Calculated properties

C16H13NO5S2Se (space group P21) was studied in HSE06, where its calculated E_g^dir equals 3.80 eV and its calculated band gap with SOC equals 3.72 eV.
Within r2SCAN, TaFe6Al5 (space group P2/m) is found to have a N(E_F) including spin-orbit coupling of 0.51 per eV per atom and a cohesive energy E_c including the spin-orbit interaction of 4.62 eV/atom.